## Sc2Te2ClBr (Cm)
LDA results
directionally averaged hole effective mass (harmonic mean): 0.706 m₀

## La2NTeF (C2/m)
r2SCAN results
remark: doubtful
directionally averaged hole effective mass (harmonic mean): 0.674 m₀

## RbTlSc2S4 (P-6m2)
LDA results
directionally averaged hole effective mass (harmonic mean): 0.572 m₀

## SnMgSSe, freestanding sheet, under an in-plane biaxial strain of +2.25%
PBEsol results
directionally averaged hole effective mass (harmonic mean): 1.210 m₀
E_strain: 9.456 meV/atom
average in-plane stress (tensile positive): 1.970 N/m

## InF3 (R-3c), biaxially strained by -3% in the (0001) plane
PBEsol results
remark: doubtful
directionally averaged hole effective mass (harmonic mean): 3.068 m₀

## CsCl-type CaO
r2SCAN results
directionally averaged hole effective mass (harmonic mean): 0.742 m₀

## ordered Li0.5Na0.5BiSe2 (P2/m)
PBEsol results
remark: doubtful
directionally averaged hole effective mass (harmonic mean): 1.024 m₀

## ZrGeO4 (Cmmm)
LDA results
directionally averaged hole effective mass (harmonic mean): 1.659 m₀

## YAlGaN3 (Imm2), on the lattice of YScGaN3
r2SCAN results
directionally averaged hole effective mass (harmonic mean): 0.528 m₀

## C8H8Br4 (P21/c), under 2 GPa
r2SCAN+SOC results
directionally averaged hole effective mass (harmonic mean): 1.306 m₀

## Pd4Te3SeBr8 (Cm)
rev-vdW-DF2 results
directionally averaged hole effective mass (harmonic mean): 0.653 m₀

## Sr6AsP2At3 (C2/m), under uniaxial strain of -1% in the [100] direction
PBEsol results
remark: doubtful
directionally averaged hole effective mass (harmonic mean): 0.594 m₀

## Al2SSe2 (I41md), under 1 GPa
AM05 results
directionally averaged hole effective mass (harmonic mean): 0.495 m₀

## Cs2TeAt6 (I4/m), on the lattice of Rb2TeAt6
r2SCAN results
directionally averaged hole effective mass (harmonic mean): 1.350 m₀

## ZnNbVO6 (Cm), under uniaxial strain of -2% in the [100] direction
PBEsol results
directionally averaged hole effective mass (harmonic mean): 1.427 m₀
E_strain: 1.993 meV/atom
σ (uniaxial, tension positive): -2.537 GPa

## MgPb3Se2Te2 (Cmm2)
PBEsol+U results
remark: doubtful
directionally averaged hole effective mass (harmonic mean): 0.142 m₀